formula & case & method & remark & result \\
\hline
bare amorphous HfO2 & ligand transfer O* + NbCl5 → O-NbCl4* + Cl*, which hands Cl to a top Hf atom (originally bonded to 5 O), 1.19 nm² cell & rev-vdW-DF2//r²SCAN+rVV10 & not checked against measurements; one patch of a glass that a learned potential made; the ligand ends on another atom & reaction energy relative to the separated reactants, at the most favorable site found -3.31 eV \\
bare C54-TiSi2(001) & reaction Ru(EtCp)(NC4H4) → Ru(EtCp)* + NC4H4* (Ru(EtCp)(NC4H4) = (ethylcyclopentadienyl)(pyrrolyl)ruthenium), 1.57 nm² cell & r²SCAN+rVV10 & not checked against measurements; the slab has a lower form & reaction energy with the products still adsorbed, referenced to the separated reactants -4.13 eV \\
loss of one Cl atom from adsorbed SiClCH3 to the surface, forming SiCH3* and Cl*, on Si-terminated WSi2(112) in the tetragonal phase & - & RPBE//rev-vdW-DF2 & not checked against measurements & energy of reaction with all species adsorbed separately -0.39 eV \\
amorphous Si$_3$N$_4$ surface terminated with 4.3 NH$_2$ and 4.3 NH per nm² & etch step (*N)2SiF2 + H2O(g) → (*N)SiF2(OH) + *NH (H2O breaking the Si-N back bond; once the site has reacted with 1 HF; the site also has a dative bond to *NH), at the Si that starts bonded to F at 1.64, F at 1.68, N at 1.86, N at 1.96 and N at 1.97 Å, whose 1.96 Å bond breaks, 1.16 nm² cell & rev-vdW-DF2//r²SCAN+rVV10 & not checked against measurements; one patch of a glass that a learned potential made; one site of one small amorphous model; other bonds change too; the surface is metastable, as it has a lower form & reaction energy at the most favourable site found (product relative to separated reactants) -3.56 eV \\